First-principles data

* Tl2BiSc5Te10 (C2/m), (10-1) surface: r2SCAN surface energy per unit area 0.36 J/m²